MgZn<sub>4</sub>SeTe<sub>4</sub> (Imm2, orthorhombic) by DFT-LDA -> formation energy -0.53 eV per atom
HfZrBr<sub>8</sub> (P2, monoclinic) by r2SCAN+rVV10 (remark: doubtful: it includes the strain energy of another functional's geometry) -> formation energy -1.82 eV per atom
YPdAgGe<sub>2</sub> (I-4m2, tetragonal) by DFT (PBEsol) -> formation energy -0.64 eV per atom
Nb<sub>3</sub>HfCN<sub>3</sub> (P4mm, tetragonal) by AM05 (remark: doubtful: it includes the strain energy of another functional's geometry) -> formation energy -1.14 eV per atom
TiNbSi4 (F222) by r2SCAN+SOC -> formation energy -0.53 eV per atom
NiAl4Ge (P4/mmm) by DFT-LDA -> formation energy -0.27 eV per atom
Sr2OI2 (Ibam) by SevenNet-l3i5+D3(BJ) (machine-learned potential) -> formation energy -2.41 eV per atom
CsLiS (P-6m2, hexagonal) by PET-OMAD-S (machine-learned potential) -> formation energy -1.17 eV per atom